crystal	symmetry	system	method	remark	conduction-band effective mass [mₑ]	expt.
ordered MgGe0.5Sn0.5O3	Cc	-	DFT-PBE	-	0.35	-
ordered MoSe0.75S1.25	Cm	-1.2% (100) biaxial strain	r2SCAN+rVV10	doubtful	0.55	-
tetragonal barium titanate	P4mm	+1% uniaxial strain parallel to [001]	DFT-PBEsol	-	0.63	unstrained BaTiO3 (P4mm): electron mass = 6.5 m_e
HfSi3O8	C2	-1.6% uniaxial strain parallel to [001]	DFT-PBE	-	0.60	-